Calculated properties

compound, space group, system, theory, remark, result
YNi4As2, P42/mnm, -, HSEsol, -, density of states within about 0.4 eV of the Fermi level 0.505 states/eV per atom
Ca4Au5In, P4/mmm, "(110) surface, 5.0 Å film", r²SCAN, doubtful, density of states within about 0.2 eV of the Fermi level 0.498 states/eV per atom
orthorhombic Mg2Cd3S5, "Imm2, orthorhombic", "neutral vacant Cd site (Va_Cd) (site 1 of 2), pure-element reservoirs, 30-atom supercell", GGA-PBEsol, doubtful, formation energy 4.3 eV
Ti2Ni3, Cmcm, "(001) surface, 6.4 Å film", HSE, doubtful: it includes the strain energy of another functional's geometry, surface energy 2.0 J/m²
trigonal BaAlSnH, "P3m1, trigonal", "(11-20)-oriented surface, slab thickness = 11.4 Å", r²SCAN+rVV10, -, theoretical smallest direct gap 0.830 eV
LaZnNiGe2, I-4m2, "(100) surface, 8.3 Å film", HSE, -, density of states within about 0.2 eV of the Fermi level 0.386 states/eV per atom
orthorhombic In3Al3P2As4, "C222, orthorhombic", "neutral As antisite on the Al site (As_Al) (next to 4 As), pure-element reservoirs, 24-atom supercell", PBEsol+D3, doubtful: it includes the strain energy of another functional's geometry, formation energy 2.3 eV
monoclinic In2AlAs3, "C2, monoclinic", "(100)-oriented surface, slab thickness = 18.9 Å", HSE12, -, theoretical smallest direct gap 1.705 eV
monoclinic Zr2Co2Zn, "C2/m, monoclinic", -, PET-OMat-S (machine-learned potential), -, volume 16 Å³ per atom
tetragonal LaTiSb2, "P4/nmm, tetragonal", "neutral vacant La site (Va_La), cell size N_atoms = 32", r²SCAN, -, density of states within about 0.4 eV of the Fermi level 0.737 states/eV per atom
orthorhombic Mg2GeO4, "Pbam, orthorhombic", "(010)-oriented surface, slab thickness = 13.5 Å", GGA-PBEsol, -, ionization energy 6.4 eV
tetragonal Hf2Ti2BiSb, "I4mm, tetragonal", "(100)-oriented surface, slab thickness = 5.9 Å", HSE, -, density of states within about 0.2 eV of the Fermi level 0.830 states/eV per atom
Pb2Sn4S4TeSe, Cm, -, r²SCAN, -, mean distance from Pb to its 6 nearest neighbours 3.084 Å
Ge3Bi2S6, Cm, "Cl substituting for S (site 3 of 6), 1 in 18", r²SCAN+rVV10, -, substitution energy -0.2 eV
monoclinic VNi2Te3, "P2_1/m, monoclinic", "neutral vacant Ni site (Va_Ni) (8-fold site), pure-element reservoirs, 24-atom supercell", r²SCAN+D3(BJ), doubtful: it includes the strain energy of another functional's geometry, formation energy 0.8 eV
tetragonal MgY2S3, "I4/mmm, tetragonal", "(001)-oriented surface, slab thickness = 8.2 Å", HSE, -, theoretical band gap 0.0 eV
Co2PtNi3, C2/m, "neutral Pt vacancy, 36-atom cell", GGA-PBEsol, -, density of states within about 0.4 eV of the Fermi level 1.245 states/eV per atom; spin polarisation near the Fermi level -63.35 %; net spin moment of the cell 34.41 μB; largest spin moment on one atom 1.832 μB
monoclinic Co5Ni2, "C2/m, monoclinic", "(001)-oriented surface, slab thickness = 5.4 Å", r²SCAN, -, work function 4.3 eV
orthorhombic Mg2Zn3S4Se, "Imm2, orthorhombic", "(010)-oriented surface, slab thickness = 7.8 Å", HSE, -, electron affinity 3.2 eV
tetragonal K5AuI4, "I4/mmm, tetragonal", "(001)-oriented surface, slab thickness = 17.3 Å", HSEsol, -, ionization energy 5.5 eV
Ti3Al, P63/mmc, "neutral Al vacancy, 24-atom cell", r²SCAN, -, theoretical gap between filled and empty levels 0.000 eV
trigonal Hg5ZnS6, "P3m1, trigonal", "substitutional Ag impurity at the Hg site (Ag_Hg) (site 2 of 5), 1-in-20 replacement", r²SCAN+D3(BJ), "doubtful: the moment doesn't fit the electron count, so bands are partly filled on this k-mesh", theoretical gap between filled and empty levels 0.000 eV
tetragonal YSc2Al, "P4/mmm, tetragonal", "neutral Al antisite on the Y site (Al_Y), pure-element reservoirs, 32-atom supercell", vdW-DF-cx, doubtful: it includes the strain energy of another functional's geometry, formation energy 0.1 eV
Ta2AuAl, -, "slab model of the (110) surface, approximately 8 Å thick", WC, -, work function 4.6 eV
tetragonal Rb2SrCdAs2, "P-4m2, tetragonal", "substitutional Li impurity at the Cd site (Li_Cd), 1-in-4 replacement", r²SCAN+D3(BJ), -, net spin moment of the cell 1 μB; largest spin moment on one atom 0.135 μB
trigonal InGa3As4, "P3m1, trigonal", "neutral In antisite on the As site (In_As) (site 2 of 4), cell size N_atoms = 32", r²SCAN, -, mean outward shift of the defect site's first shell of neighbours 0.116 Å; largest shift of a host atom 0.209 Å
tetragonal Hf4PdCu, "P4/mmm, tetragonal", "(110)-oriented surface, slab thickness = 6.7 Å", r²SCAN, -, work function 3.9 eV
monoclinic NiAgZn4, "C2/m, monoclinic", "(100)-oriented surface, slab thickness = 8.6 Å", r²SCAN+rVV10, doubtful, density of states within about 0.2 eV of the Fermi level 0.344 states/eV per atom
LaYRuPd, F-43m, "(110) surface, 9.9 Å film", HSE, -, work function 3.2 eV
TlMo2O2Cl7, P-1, "neutral O vacancy (site 1 of 2), 24-atom cell, from the pure elements", r²SCAN, doubtful: it includes the strain energy of another functional's geometry, formation energy 3.4 eV
rhombohedral La2GeI2, "R-3m, rhombohedral", "nanosheet, 2-layer-thick film", rVV10, doubtful, hole mass (harmonic mean over directions) 0.316 m_e
Zr2CoSi2, C2/m, "(010) surface, 3.8 Å film", HSE12s, doubtful: it includes the strain energy of another functional's geometry, surface energy 2.6 J/m²